Relaxed structures from a DFT study of a Se vacancy near the interface of amorphous Al2O3 on monolayer WSe2

They can include metastable forms and reference structures, such as a clean host or a free molecule. Learned potentials proposed many of the starting structures, and made any amorphous part.

A periodic cell (Al64H8O100Se31W16, charge +1, net moment 1 μB), relaxed in r2SCAN+rVV10:
219
Lattice="13.1978 0 0 0 11.4296 0 0 0 19.3007" pbc="T T T"
Se 10.4 0.836 1.41
Se 0.492 0.782 1.613
Se 3.801 0.818 1.588
Se 7.114 0.811 1.566
Se 2.138 3.676 1.598
Se 5.45 3.669 1.597
Se 8.772 3.683 1.584
Se 12.004 3.711 1.636
Se 0.471 6.525 1.598
Se 3.797 6.517 1.579
Se 7.111 6.528 1.591
Se 10.383 6.56 1.622
Se 2.13 9.387 1.608
Se 5.446 9.391 1.572
Se 8.746 9.426 1.551
Se 12.047 9.433 1.582
W 10.385 2.599 3.197
W 7.133 2.717 3.243
W 3.803 8.421 3.242
W 7.103 8.458 3.235
W 10.396 8.488 3.244
W 8.86 11.364 3.165
W 11.909 11.378 3.206
W 0.477 2.71 3.255
W 3.788 2.716 3.268
W 2.14 5.587 3.262
W 5.455 5.577 3.258
W 8.756 5.576 3.277
W 12.018 5.61 3.295
W 0.468 8.411 3.264
W 2.177 11.308 3.274
W 5.455 11.287 3.252
Se 0.412 0.812 4.885
Se 3.821 0.824 4.949
Se 7.202 0.812 4.882
Se 8.799 3.595 4.915
Se 11.984 3.601 4.913
Se 2.126 3.67 4.931
Se 5.469 3.663 4.92
Se 3.802 6.521 4.922
Se 7.106 6.55 4.924
Se 10.377 6.584 4.941
Se 2.149 9.365 4.898
Se 5.451 9.384 4.909
Se 8.773 9.487 4.868
Se 11.994 9.497 4.899
Se 0.479 6.519 4.953
H 1.487 8.239 7.184
H 1.741 11.3 7.222
H 9.59 6.29 7.481
O 12.349 0.611 7.681
H 7.485 8.478 7.768
O 7.015 9.332 7.778
O 9.755 10.288 7.765
O 1.519 10.563 7.81
O 1.447 2.158 7.883
O 9.502 5.447 7.933
O 1.391 7.686 7.972
Al 10.659 0.411 8.133
O 6.917 6.142 8.132
O 4.276 7.514 8.096
O 9.135 1.158 8.2
O 6.646 0.43 8.274
O 11.727 3.279 8.34
O 7.113 3.401 8.307
O 12.072 6.045 8.314
O 12.193 8.996 8.318
O 4.328 1.937 8.385
Al 13.013 2.184 8.446
Al 8.066 10.875 8.361
O 4.438 4.74 8.512
Al 5.365 8.943 8.491
O 4.256 10.304 8.596
Al 13.04 10.594 8.607
Al 5.418 3.3 8.699
Al 12.928 7.418 8.71
Al 10.972 4.773 8.833
Al 7.986 4.972 8.812
Al 5.411 6.313 8.889
Al 5.094 0.414 8.975
Al 2.784 7.344 9.025
Al 10.618 9.431 9.038
Al 2.656 2.01 9.066
Al 8.304 2.354 9.106
Al 2.49 10.284 9.381
O 9.363 3.713 9.532
O 11.396 11.022 9.662
O 2.325 5.857 9.815
O 5.974 8.019 9.828
O 9.802 8.197 9.87
O 2.744 0.485 10.017
O 0.766 10.086 10.032
O 8.398 10.48 10.099
O 13.193 1.726 10.212
Al 3.627 4.625 10.167
O 2.935 8.671 10.214
O 2.498 3.198 10.398
O 5.32 3.377 10.521
O 0.147 7.426 10.465
O 7.764 1.734 10.631
O 10.687 5.509 10.647
O 4.939 5.916 10.641
O 5.14 0.615 10.718
O 7.632 5.022 10.655
Al 1.043 5.977 11.104
Al 8.564 8.959 11.121
Al 11.996 0.725 11.16
Al 9.27 4.439 11.238
O 0.1 4.451 11.253
Al 10.735 7.252 11.283
Al 8.588 0.279 11.445
Al 0.019 9.204 11.387
Al 6.173 1.807 11.543
Al 0.943 2.789 11.496
Al 5.79 7.666 11.508
Al 6.05 4.745 11.582
Al 3.564 0.591 11.662
O 10.274 0.926 11.651
O 11.491 8.857 11.701
O 9.121 7.454 11.979
Al 3.028 8.642 12.007
O 6.938 8.929 12.029
O 10.48 3.469 12.154
Al 11.767 4.718 12.171
O 12.674 10.828 12.249
O 3.643 10.342 12.401
O 1.915 1 12.54
O 2.081 6.211 12.455
O 9.112 10.09 12.486
O 7.095 0.433 12.556
O 12.602 1.845 12.636
O 6.642 3.285 12.64
O 6.484 6.352 12.637
O 4.427 7.787 12.646
O 1.346 8.856 12.553
O 11.717 6.472 12.653
O 4.357 1.879 12.789
O 4.56 4.765 13.026
O 1.844 3.458 13.051
O 8.79 5.101 13.12
Al 10.87 10.002 13.072
Al 10.626 1.922 13.225
Al 8.146 6.74 13.165
Al 0.364 0.502 13.475
Al 7.413 9.651 13.614
Al 2.689 5.117 13.697
O 8.775 2.199 13.785
O 12.268 4.285 13.824
Al 5.055 6.466 13.814
Al 2.789 1.958 13.885
Al 5.243 3.21 13.915
Al 7.987 3.763 13.879
O 10.854 0.083 14.051
Al 7.549 0.999 14.141
Al 4 10.373 14.13
Al 11.865 7.071 14.285
Al 1.23 8.977 14.292
Al 0.539 3.56 14.361
O 7.944 8.03 14.358
O 11.03 8.692 14.374
O 5.632 9.958 14.625
O 0.544 10.554 14.714
O 0.992 1.869 14.849
O 3.617 6.198 14.835
O 2.93 9.102 14.849
O 7.98 10.875 14.797
O 3.384 0.458 14.861
O 6.187 1.812 14.931
O 6.606 4.316 14.859
O 0.27 7.647 14.95
O 11.04 2.324 14.981
O 3.711 3.199 14.951
O 1.462 4.92 15.023
Al 11.269 4.067 15.322
O 11.166 5.955 15.479
O 5.903 6.954 15.464
Al 10.696 0.656 15.738
O 9.48 4.189 15.938
Al 7.623 7.642 16.101
Al 10.624 8.951 16.119
O 12.864 3.623 16.244
O 9.025 1.211 16.431
Al 4.45 6.438 16.35
Al 5.824 10.155 16.404
O 9.472 7.713 16.535
O 9.987 10.482 16.543
Al 0.253 10.582 16.541
Al 8.297 10.92 16.549
Al 3.274 0.53 16.633
O 12.301 0.532 16.555
Al 0.337 1.862 16.64
Al 6.684 4.712 16.562
Al 6.14 1.776 16.706
Al 3.682 3.495 16.71
Al 0.952 4.836 16.699
Al 9.724 5.942 16.676
Al 3.087 8.969 16.665
Al 0.244 7.817 16.771
O 7.239 9.224 16.835
O 7.834 5.985 16.899
O 12.211 9.081 16.892
Al 9.031 2.835 17.025
O 4.91 4.803 16.997
O 1.402 9.181 17.018
O 4.126 10.396 16.971
O 6.653 0.162 17.09
O 1.569 0.517 17.077
O 4.388 1.883 17.165
O 7.214 3.115 17.265
O 2.098 3.67 17.362
O 3.796 7.61 17.374
O 0.428 6.278 17.479
O 10.3 2.896 18.237
O 10.59 5.502 18.155
H 11.511 5.798 18.161
O 12.882 2.21 18.399
H 11.886 2.42 18.351
H 10.493 3.862 18.379
H 0.11 2.945 18.86

A periodic cell (Al64H8O100Se31W16, charge +2), relaxed in r2SCAN+rVV10:
219
Lattice="13.1978 0 0 0 11.4296 0 0 0 19.3007" pbc="T T T"
Se 1.449 1.704 1.41
Se 7.911 1.724 1.418
Se 12.912 4.633 1.404
Se 1.389 7.436 1.433
Se 9.565 10.278 1.385
Se 12.958 10.281 1.36
Se 4.679 1.723 1.463
Se 3.017 4.565 1.464
Se 6.331 4.569 1.496
Se 9.571 4.645 1.465
Se 4.683 7.42 1.451
Se 7.952 7.438 1.458
Se 11.251 7.458 1.465
Se 3.042 10.297 1.458
Se 6.312 10.297 1.47
Se 11.255 1.744 1.862
W 9.455 0.697 3.067
W 13.078 0.69 3.05
W 3.037 0.785 3.137
W 6.311 0.787 3.145
W 1.319 3.605 3.104
W 4.663 3.607 3.145
W 11.251 3.82 3.093
W 3.028 6.482 3.117
W 6.324 6.49 3.146
W 12.933 6.494 3.111
W 1.361 9.346 3.097
W 4.674 9.322 3.126
W 7.974 9.336 3.128
W 11.273 9.42 3.073
W 8.012 3.595 3.154
W 9.588 6.503 3.151
Se 1.339 1.72 4.797
Se 4.668 1.721 4.827
Se 7.988 1.706 4.833
Se 2.984 4.564 4.782
Se 6.329 4.566 4.806
Se 9.635 4.582 4.837
Se 12.902 4.584 4.81
Se 4.666 7.424 4.805
Se 1.377 7.451 4.755
Se 7.957 7.452 4.824
Se 11.278 7.499 4.758
Se 3.02 10.286 4.779
Se 6.313 10.295 4.79
Se 9.638 10.324 4.773
Se 12.913 10.321 4.769
H 1.266 7.578 7.085
H 1.483 11.144 7.315
H 9.339 6.12 7.598
O 12.092 0.354 7.672
H 7.205 8.191 7.803
O 6.742 9.05 7.795
O 9.486 10.013 7.806
O 1.281 10.333 7.808
O 1.204 1.881 7.911
O 9.255 5.24 7.973
O 1.145 7.418 8.034
O 6.664 5.892 8.138
O 4.015 7.238 8.138
Al 10.408 0.14 8.162
O 8.892 0.901 8.218
O 6.396 0.163 8.273
O 6.875 3.147 8.327
O 11.498 3.051 8.304
O 11.82 5.809 8.315
O 11.938 8.743 8.32
O 4.082 1.67 8.413
Al 7.804 10.597 8.398
Al 12.76 1.93 8.455
O 4.198 4.465 8.541
Al 5.103 8.668 8.536
O 4.008 10.037 8.618
Al 12.801 10.332 8.6
Al 5.18 3.028 8.734
Al 12.679 7.17 8.743
Al 10.734 4.53 8.845
Al 7.738 4.73 8.833
Al 5.162 6.042 8.917
Al 4.851 0.144 8.996
Al 2.412 1.741 9.102
Al 8.074 2.105 9.127
Al 2.535 7.074 9.086
Al 10.376 9.17 9.071
Al 2.237 10.018 9.391
O 9.135 3.467 9.541
O 11.152 10.769 9.678
O 2.092 5.585 9.878
O 5.729 7.754 9.867
O 9.558 7.939 9.906
O 2.495 0.214 10.046
O 0.512 9.823 10.036
O 8.141 10.222 10.136
O 12.932 1.484 10.224
Al 3.389 4.352 10.202
O 2.687 8.415 10.252
O 2.256 2.927 10.431
O 13.106 7.173 10.493
O 7.523 1.483 10.648
O 5.084 3.11 10.552
O 4.897 0.354 10.74
O 7.397 4.766 10.677
O 10.457 5.26 10.672
O 4.7 5.645 10.669
Al 11.752 0.476 11.181
Al 0.801 5.727 11.152
Al 8.327 8.705 11.163
Al 9.042 4.191 11.253
O 13.059 4.2 11.288
Al 10.499 7.002 11.318
Al 12.978 8.958 11.41
Al 8.346 0.029 11.472
Al 0.696 2.535 11.524
Al 5.926 1.553 11.56
Al 5.813 4.493 11.606
Al 5.556 7.419 11.55
Al 3.32 0.329 11.689
O 10.033 0.677 11.681
O 11.251 8.612 11.725
O 8.889 7.204 12.022
Al 2.787 8.386 12.046
O 6.704 8.678 12.072
O 10.241 3.221 12.182
Al 11.53 4.468 12.207
O 12.433 10.583 12.272
O 3.407 10.087 12.437
O 1.827 5.981 12.51
O 8.874 9.845 12.524
O 6.853 0.19 12.579
O 1.671 0.749 12.572
O 1.103 8.62 12.584
O 12.368 1.602 12.657
O 6.395 3.031 12.663
O 6.251 6.098 12.67
O 11.489 6.225 12.683
O 4.19 7.531 12.684
O 4.115 1.624 12.818
O 1.609 3.212 13.082
O 4.319 4.513 13.061
Al 10.638 9.761 13.1
O 8.556 4.848 13.158
Al 7.912 6.489 13.208
Al 10.391 1.676 13.257
Al 0.118 0.256 13.504
Al 2.452 4.876 13.734
Al 7.187 9.404 13.656
O 8.534 1.955 13.836
Al 2.549 1.708 13.913
Al 4.994 2.958 13.944
Al 7.726 3.508 13.873
O 12.034 4.038 13.862
Al 4.824 6.21 13.851
O 10.631 11.275 14.084
Al 7.296 0.757 14.162
Al 3.767 10.127 14.163
Al 11.641 6.832 14.313
Al 0.993 8.741 14.323
Al 0.309 3.315 14.386
O 7.712 7.784 14.402
O 10.808 8.453 14.403
O 5.401 9.715 14.662
O 0.304 10.316 14.754
O 7.745 10.648 14.837
O 3.141 0.209 14.893
O 0.745 1.629 14.888
O 6.378 4.069 14.888
O 3.387 5.949 14.875
O 2.692 8.859 14.886
O 5.94 1.569 14.961
O 10.809 2.084 15.014
O 3.467 2.95 14.987
O 0.042 7.41 14.993
O 1.227 4.671 15.064
Al 11.042 3.828 15.363
O 10.941 5.721 15.505
O 5.68 6.69 15.516
Al 10.465 0.419 15.772
O 9.311 3.952 16.071
Al 7.402 7.401 16.148
Al 10.399 8.712 16.145
O 12.625 3.384 16.31
Al 4.214 6.191 16.391
Al 5.598 9.923 16.437
O 8.825 0.978 16.528
O 12.061 0.297 16.615
Al 6.454 4.486 16.586
O 9.247 7.48 16.579
O 9.757 10.241 16.561
Al 0.018 10.346 16.581
Al 8.071 10.692 16.587
Al 3.035 0.288 16.663
Al 5.9 1.544 16.735
Al 0.093 1.625 16.678
Al 3.441 3.256 16.745
Al 0.72 4.603 16.738
Al 9.527 5.716 16.733
Al 2.855 8.727 16.698
Al 0.016 7.586 16.81
O 11.98 8.848 16.935
O 7.009 8.988 16.878
O 4.677 4.556 17.036
O 7.622 5.742 16.953
O 3.896 10.155 17.005
O 1.331 0.292 17.127
Al 8.795 2.604 17.113
O 1.173 8.951 17.07
O 6.425 11.363 17.128
O 4.146 1.641 17.199
O 6.976 2.882 17.302
O 1.865 3.448 17.426
O 3.548 7.36 17.413
O 0.189 6.045 17.527
H 11.411 5.617 18.088
O 10.481 5.357 18.195
H 11.6 2.186 18.384
O 10.015 2.706 18.399
H 10.277 3.664 18.439
O 12.596 2.005 18.477
H 12.976 2.832 18.811

A periodic cell (Al64H8O100Se31W16, charge +1, net moment 1 μB), relaxed in r2SCAN+rVV10:
219
Lattice="13.1978 0 0 0 11.4296 0 0 0 19.3007" pbc="T T T"
Se 10.346 0.81 1.406
Se 8.691 9.399 1.549
Se 0.437 0.755 1.611
Se 3.747 0.791 1.586
Se 7.06 0.784 1.563
Se 2.083 3.649 1.598
Se 5.396 3.643 1.595
Se 8.72 3.656 1.58
Se 11.951 3.684 1.634
Se 0.416 6.497 1.596
Se 3.742 6.491 1.579
Se 7.056 6.502 1.59
Se 10.328 6.532 1.62
Se 2.076 9.36 1.607
Se 5.392 9.364 1.572
Se 11.993 9.406 1.579
W 10.332 2.573 3.195
W 7.079 2.691 3.241
W 3.749 8.394 3.243
W 7.049 8.431 3.235
W 10.342 8.461 3.24
W 8.806 11.338 3.162
W 11.854 11.351 3.204
W 0.422 2.683 3.253
W 3.734 2.689 3.267
W 8.702 5.548 3.275
W 2.086 5.561 3.261
W 5.4 5.551 3.256
W 11.963 5.582 3.294
W 0.413 8.383 3.262
W 2.123 11.281 3.272
W 5.402 11.26 3.251
Se 0.359 0.785 4.881
Se 3.767 0.797 4.947
Se 7.149 0.786 4.879
Se 2.072 3.644 4.929
Se 5.416 3.636 4.917
Se 8.745 3.568 4.913
Se 11.93 3.573 4.911
Se 3.748 6.494 4.922
Se 7.052 6.522 4.922
Se 10.323 6.558 4.937
Se 2.093 9.339 4.896
Se 5.398 9.358 4.91
Se 8.722 9.462 4.866
Se 11.94 9.47 4.896
Se 0.424 6.492 4.953
H 1.501 8.234 7.172
H 1.749 11.321 7.229
H 9.602 6.295 7.482
O 12.359 0.618 7.681
H 7.495 8.485 7.761
O 7.024 9.339 7.774
O 9.766 10.292 7.761
O 1.531 10.575 7.807
O 1.459 2.158 7.88
O 9.514 5.452 7.933
O 1.403 7.69 7.967
Al 10.669 0.414 8.132
O 6.931 6.149 8.132
O 4.288 7.519 8.091
O 9.146 1.163 8.198
O 6.659 0.437 8.274
O 11.744 3.289 8.339
O 7.125 3.406 8.306
O 12.082 6.054 8.311
O 12.206 9.003 8.314
O 4.34 1.943 8.383
Al 13.026 2.19 8.444
Al 8.078 10.88 8.359
O 4.452 4.745 8.51
Al 5.375 8.948 8.487
O 4.267 10.31 8.593
Al 13.053 10.601 8.604
Al 5.431 3.305 8.697
Al 12.941 7.424 8.706
Al 10.986 4.78 8.832
Al 7.999 4.977 8.812
Al 5.424 6.32 8.887
Al 5.106 0.419 8.973
Al 2.797 7.349 9.021
Al 10.63 9.436 9.033
Al 2.668 2.014 9.064
Al 8.316 2.359 9.104
Al 2.502 10.29 9.377
O 9.376 3.717 9.532
O 11.408 11.026 9.661
O 2.339 5.862 9.812
O 5.984 8.027 9.825
O 9.816 8.203 9.868
O 2.757 0.49 10.015
O 0.778 10.092 10.029
O 8.411 10.485 10.097
O 0.009 1.731 10.21
Al 3.641 4.63 10.165
O 2.948 8.676 10.21
O 2.51 3.203 10.395
O 5.332 3.383 10.519
O 0.162 7.432 10.461
O 7.777 1.739 10.63
O 10.701 5.514 10.646
O 4.953 5.922 10.639
O 5.154 0.62 10.717
O 7.645 5.027 10.654
Al 1.057 5.983 11.101
Al 8.58 8.964 11.119
Al 12.009 0.73 11.158
Al 9.284 4.444 11.237
O 0.115 4.457 11.25
Al 10.75 7.258 11.28
Al 8.602 0.284 11.443
Al 0.033 9.209 11.384
Al 6.185 1.812 11.543
Al 0.957 2.795 11.494
Al 5.804 7.672 11.505
O 10.288 0.932 11.65
Al 6.064 4.75 11.58
Al 3.577 0.596 11.66
O 11.505 8.863 11.699
O 9.136 7.46 11.977
Al 3.042 8.647 12.004
O 6.953 8.934 12.026
O 10.494 3.475 12.153
Al 11.781 4.724 12.168
O 12.688 10.834 12.247
O 3.657 10.347 12.398
O 1.929 1.006 12.538
O 2.096 6.218 12.451
O 9.127 10.096 12.483
O 7.109 0.437 12.555
O 12.617 1.851 12.633
O 6.655 3.291 12.637
O 6.499 6.359 12.634
O 11.732 6.478 12.65
O 4.441 7.793 12.644
O 1.36 8.862 12.551
O 4.372 1.884 12.787
O 1.859 3.465 13.048
O 4.574 4.771 13.024
O 8.804 5.106 13.118
Al 10.885 10.008 13.07
Al 10.641 1.928 13.223
Al 8.16 6.746 13.163
Al 0.378 0.508 13.473
Al 7.428 9.657 13.611
Al 2.704 5.124 13.694
O 8.79 2.206 13.782
O 12.283 4.291 13.821
Al 5.071 6.472 13.812
Al 2.804 1.964 13.883
Al 5.258 3.216 13.913
Al 8.001 3.769 13.876
O 10.869 0.09 14.05
Al 7.564 1.005 14.139
Al 4.015 10.379 14.127
Al 11.88 7.078 14.282
Al 1.245 8.984 14.29
Al 0.554 3.567 14.358
O 7.959 8.037 14.356
O 11.046 8.699 14.372
O 5.647 9.963 14.622
O 0.56 10.562 14.711
O 1.008 1.877 14.846
O 3.633 6.204 14.833
O 2.945 9.109 14.847
O 7.996 10.881 14.795
O 3.4 0.463 14.858
O 6.202 1.818 14.929
O 3.726 3.205 14.949
O 6.621 4.322 14.857
O 0.285 7.654 14.947
O 11.055 2.331 14.979
O 1.477 4.928 15.019
Al 11.285 4.074 15.319
O 11.181 5.962 15.475
O 5.918 6.96 15.463
Al 10.712 0.664 15.736
O 9.497 4.196 15.938
Al 7.64 7.649 16.099
Al 10.64 8.958 16.116
O 12.88 3.63 16.241
Al 4.465 6.445 16.348
O 9.04 1.218 16.429
Al 5.84 10.162 16.401
O 9.488 7.72 16.533
O 10.003 10.489 16.541
Al 0.269 10.591 16.54
Al 8.312 10.927 16.547
Al 3.29 0.537 16.63
O 12.317 0.541 16.555
Al 0.353 1.87 16.637
Al 6.7 4.72 16.559
Al 6.156 1.783 16.703
Al 3.698 3.502 16.708
Al 0.968 4.844 16.695
Al 9.741 5.949 16.674
Al 3.103 8.975 16.662
Al 0.26 7.825 16.768
O 7.254 9.231 16.833
O 7.85 5.992 16.897
O 12.227 9.089 16.89
Al 9.046 2.842 17.024
O 4.925 4.81 16.995
O 1.418 9.189 17.016
O 4.142 10.402 16.968
O 6.669 0.168 17.088
O 1.585 0.525 17.075
O 4.403 1.889 17.163
O 7.229 3.123 17.262
O 2.113 3.678 17.359
O 3.811 7.616 17.372
O 0.444 6.286 17.476
O 10.614 5.51 18.15
O 10.312 2.903 18.239
H 11.535 5.806 18.152
O 12.903 2.222 18.398
H 11.909 2.43 18.353
H 10.509 3.868 18.378
H 0.135 2.956 18.858

A periodic cell (Al64H8O100Se31W16, charge -2), relaxed in r2SCAN+rVV10:
219
Lattice="13.1978 0 0 0 11.4296 0 0 0 19.3007" pbc="T T T"
Se 10.787 0.456 1.462
Se 0.906 0.456 1.572
Se 4.174 0.464 1.62
Se 7.466 0.474 1.61
Se 2.494 3.329 1.616
Se 5.798 3.333 1.626
Se 4.159 6.163 1.623
Se 7.49 6.177 1.639
Se 2.508 9.015 1.615
Se 5.825 9.041 1.625
Se 12.431 9.011 1.581
Se 9.122 9.097 1.638
Se 9.101 3.334 1.656
Se 0.832 6.145 1.658
Se 10.77 6.188 1.73
Se 12.312 3.312 1.769
W 12.398 10.97 3.146
W 10.567 2.167 3.302
W 0.881 2.326 3.284
W 4.143 2.378 3.289
W 7.44 2.383 3.3
W 2.504 5.218 3.305
W 5.818 5.232 3.299
W 9.105 5.213 3.343
W 0.853 8.072 3.287
W 4.163 8.07 3.272
W 7.474 8.094 3.283
W 10.789 8.136 3.294
W 2.516 10.932 3.267
W 5.826 10.955 3.292
W 9.187 11.142 3.251
W 12.403 5.227 3.37
Se 0.786 0.436 4.895
Se 12.316 3.172 4.934
Se 2.518 9.025 4.932
Se 5.803 9.033 4.929
Se 9.146 9.17 4.9
Se 12.391 9.16 4.924
Se 4.156 0.468 4.953
Se 7.524 0.496 4.973
Se 9.084 3.248 5.028
Se 2.49 3.309 4.964
Se 5.786 3.327 4.965
Se 0.864 6.172 4.998
Se 4.163 6.176 4.955
Se 7.465 6.199 4.974
Se 10.753 6.228 4.989
H 1.406 7.99 7.033
H 1.698 11.082 6.985
H 9.504 6.291 7.349
H 7.445 8.767 7.548
O 12.317 0.705 7.662
O 6.943 9.564 7.785
O 9.689 10.435 7.756
O 1.474 10.604 7.8
O 1.363 2.375 7.91
O 9.413 5.543 7.945
O 1.286 7.733 7.963
Al 10.615 0.553 8.088
O 6.826 6.25 8.143
O 4.183 7.631 8.085
O 9.089 1.286 8.234
O 7.012 3.53 8.319
O 12.102 9.083 8.337
Al 8.016 11.06 8.339
O 6.627 0.683 8.376
O 4.24 2.055 8.393
Al 12.933 2.293 8.42
O 11.581 3.313 8.392
O 12.003 6.088 8.388
Al 5.303 9.054 8.439
O 4.336 4.862 8.518
Al 12.989 10.67 8.548
O 4.224 10.433 8.601
Al 5.319 3.425 8.673
Al 12.831 7.497 8.693
Al 10.857 4.836 8.838
Al 7.895 5.082 8.81
Al 5.315 6.428 8.868
Al 5.036 0.552 8.982
Al 2.69 7.445 9.003
Al 10.534 9.569 9.02
Al 2.569 2.13 9.06
Al 8.165 2.44 9.098
Al 2.432 10.398 9.341
O 9.24 3.812 9.544
O 11.331 11.143 9.643
O 2.265 5.972 9.847
O 5.892 8.145 9.794
O 9.725 8.334 9.866
O 2.669 0.595 10.003
O 0.696 10.212 10.009
O 8.317 10.613 10.087
O 13.122 1.843 10.211
Al 3.562 4.73 10.185
O 2.85 8.787 10.184
O 2.426 3.304 10.417
O 5.223 3.508 10.515
O 0.074 7.543 10.453
O 4.874 6.044 10.636
O 5.062 0.742 10.729
O 7.694 1.871 10.676
O 7.541 5.149 10.664
O 10.572 5.608 10.66
Al 11.921 0.822 11.126
Al 0.953 6.088 11.095
Al 8.464 9.078 11.085
Al 9.157 4.526 11.244
O 0.002 4.565 11.239
Al 10.633 7.364 11.265
Al 8.508 0.396 11.44
Al 13.135 9.32 11.355
Al 0.853 2.91 11.471
Al 5.689 7.755 11.464
Al 3.479 0.712 11.648
O 10.202 1.023 11.639
Al 6.097 1.925 11.568
Al 5.978 4.849 11.586
O 11.413 8.96 11.707
O 9.016 7.572 11.953
Al 2.942 8.784 11.971
O 6.833 9.033 11.994
O 10.389 3.574 12.153
Al 11.664 4.832 12.152
O 12.6 10.939 12.224
O 3.564 10.459 12.384
O 1.839 1.091 12.537
O 1.949 6.301 12.474
O 1.264 8.965 12.531
O 9.018 10.191 12.466
O 7.013 0.515 12.57
O 12.517 1.949 12.635
O 6.377 6.466 12.632
O 11.609 6.582 12.645
O 4.319 7.898 12.606
O 6.557 3.401 12.651
O 4.272 1.988 12.786
O 1.745 3.553 13.036
O 4.454 4.877 13.01
O 8.694 5.223 13.121
Al 8.039 6.855 13.134
Al 10.769 10.094 13.062
Al 10.539 2.018 13.196
Al 0.283 0.601 13.459
Al 7.302 9.776 13.569
O 8.689 2.303 13.734
Al 2.579 5.203 13.693
O 12.178 4.399 13.808
Al 4.93 6.585 13.783
Al 2.704 2.06 13.876
Al 5.176 3.326 13.907
O 10.757 0.173 14.037
Al 7.993 3.902 14.012
Al 3.9 10.476 14.118
Al 7.489 1.104 14.154
Al 0.435 3.641 14.346
Al 11.744 7.166 14.281
O 7.83 8.146 14.322
Al 1.132 9.059 14.274
O 10.908 8.786 14.371
O 5.531 10.062 14.602
O 0.454 10.642 14.683
O 0.922 1.965 14.836
O 3.495 6.306 14.809
O 2.834 9.199 14.83
O 7.886 10.952 14.779
O 3.304 0.559 14.852
O 6.109 1.91 14.928
O 10.933 2.425 14.945
O 3.63 3.302 14.931
O 6.493 4.417 14.863
O 0.151 7.74 14.929
O 1.37 4.984 15.025
Al 11.169 4.154 15.296
O 11.009 6.025 15.447
O 5.759 7.095 15.419
Al 10.611 0.767 15.72
O 9.256 4.25 15.766
Al 7.484 7.756 16.051
Al 10.514 9.057 16.121
O 12.739 3.71 16.222
O 8.872 1.309 16.317
Al 4.327 6.542 16.321
Al 5.723 10.249 16.384
O 12.233 0.648 16.492
O 9.35 7.814 16.504
O 9.892 10.6 16.546
Al 0.163 10.689 16.517
Al 8.193 11.01 16.531
Al 3.188 0.615 16.627
Al 6.544 4.796 16.568
Al 9.542 6.038 16.599
Al 6.042 1.863 16.701
Al 0.313 1.981 16.662
Al 3.56 3.564 16.69
Al 0.832 4.895 16.699
Al 2.983 9.065 16.657
O 7.676 6.098 16.807
Al 0.15 7.909 16.769
O 7.136 9.323 16.807
O 12.11 9.173 16.865
O 4.033 10.483 16.946
O 1.492 0.579 17.043
Al 8.906 2.918 16.962
O 4.766 4.899 16.973
O 1.299 9.28 16.979
O 6.551 0.25 17.072
O 4.293 1.971 17.145
O 7.105 3.212 17.254
O 1.931 3.613 17.271
O 0.448 6.383 17.434
O 3.699 7.71 17.352
O 10.27 2.867 18.036
O 10.237 5.425 18.059
H 11.832 2.333 18.337
H 10.426 3.806 18.309
O 12.827 2.183 18.381
H 10.448 5.979 18.818
H 13.164 2.783 19.07
